DFT results

crystal & system & functional & remark & ¹⁷O quadrupolar coupling constant C_Q [MHz] & asymmetry η$_{Q}$ of the quadrupole coupling tensor \\
\hline
InGaZnO$_{4}$ with an amorphous structure & O atom (bonded to 2 In, 1 Ga and 1 Zn; 3.18 Å from the defect) at an O vacancy (charge +2; the missing O was bonded to 1 In, 1 Ga and 1 Zn; nearest metals In at 2.1 Å, Ga at 2.3 Å, Zn at 2.4 Å, In at 3.0 Å and In at 3.4 Å) & r2SCAN & such values missed their lab check; a learned potential made the glass & -2.75 & 0.88 \\
a-InGaZnO (In:Ga:Zn = 4:1:1) & O atom (bonded to 2 In and 2 Zn; 2.77 Å from the defect) at interstitial H (charge -1; as H on metal; nearest metals In at 1.9 Å, In at 2.2 Å, In at 2.5 Å, In at 2.6 Å and Zn at 3.2 Å) & r2SCAN & such values missed their lab check; a learned potential made the glass; usually not the lowest form at this charge; includes a lasting rearrangement of the glass; the sign means little, as η is near 1 & 2.40 & 0.90 \\